Simulation summary

At the r2SCAN level, Li2PtH6 in Fm-3m shows an elastic shear modulus of 25.4 GPa, a modulus of elasticity of 60.7 GPa, a transverse contraction ratio of 0.19, a density of 4.77 g/cm3, a bulk modulus of 33.1 GPa and an elastic anisotropy index Aᵁ of 0.05.

At the r2SCAN level, orthorhombic V$_{12}$WAl$_3$ in Pmmm shows an E$_f$ of -0.1 eV/atom.

At the r2SCAN level, NbW2Si6 in C222 shows a ρ × λ (worst axis) of 48.9 ×10⁻¹⁶ Ω m².

According to r2SCAN, orthorhombic Ru$_5$PtAl$_6$ in Immm has a DOS at the Fermi level (SOC included) of 0.64 per eV per atom and a spin-orbit-corrected cohesive energy E$_{coh}$ of 5.60 eV/atom.

At the r2SCAN level, cubic Cm$_2$Sn$_2$O$_7$ in Fd-3m shows an effective mass of electrons of 0.31 m_e.

According to r2SCAN, orthorhombic Zr$_2$Rh$_3$Si$_4$ in Cmce has an E$_f$ of -1.0 eV/atom.

At the r2SCAN level, orthorhombic WNi$_5$Ir$_6$ in Immm shows a mean atoms-in-molecules (AIM) charge on W of 1.30 e, a mean atoms-in-molecules (AIM) charge on Ni of 0.26 e and a mean atoms-in-molecules (AIM) charge on Ir of -0.43 e.

According to HSE06, Ni2RuS4 in Imma has a calculated E$_{gap}$ of 0.0 eV.

According to r2SCAN+rVV10 shifted to the HSE06 gap, triclinic C$_{13}$H$_{13}$F$_2$IN$_2$ in P-1 has a threshold energy for direct absorption of 1 per micrometer of 4.44 eV, a calculated E$_{onset}$ − E$_g$ of 0.24 eV, a threshold energy for direct absorption of 10 per micrometer of 4.59 eV, a direct absorption coefficient at 589 nm of 0.00 per μm and a photovoltaic efficiency limit of a 0.5 μm film from direct optical transitions of 0.0 %.

At the r2SCAN level, tetragonal ordered Ag$_2$Se$_{0.5}$S$_{0.5}$ in P4mm shows a K$_0$ of 25 GPa.

According to r2SCAN, hexagonal Ba$_2$Cu$_6$P$_3$ in P-62m has a g(E$_F$) of 0.13 per eV per atom.

At the r2SCAN+rVV10 level, orthorhombic NaCuUTe$_3$ in Cmcm shows an E above hull of 0.0 meV atom⁻¹, a cohesion energy of 3.97 eV/atom, a density of 6.74 g/cm3 and a formation energy with SOC of -0.840 eV/atom.